At the HSE06 hybrid DFT level, Sc_i in silicon (Si) (charge 0, spin 3/2, about Td symmetry, nucleus: Sc with 10 Si at 2.50 to 2.79 Å, part of the defect and with the most spin) (remark: the ground state is unsure; sensitive to the k-mesh) shows a Voronoi spin population of the atom of 0.670 electrons, a N_s↑ − N_s↓ in the atom's PAW sphere of 0.009 electrons, a l = 1 component of the spin population in the atom's PAW sphere of 0.013 electrons and a N_d↑ − N_d↓ in the atom's PAW sphere of 0.564 electrons.
At the HSE06 hybrid DFT level, F_C in 3C-silicon carbide (3C polytype, charge +2, spin 1/2, about C3v symmetry, nucleus: Si with 1 F at 1.82 Å and 3 C at 1.83 Å, 3.54 Å from the atom with the most spin) (remark: probably depends on the cell's size) shows a Voronoi spin population of the atom of 0.035 electrons, a N_s↑ − N_s↓ in the atom's PAW sphere of 0.001 electrons, a l = 1 component of the spin population in the atom's PAW sphere of 0.016 electrons and a N_d↑ − N_d↓ in the atom's PAW sphere of 0.001 electrons.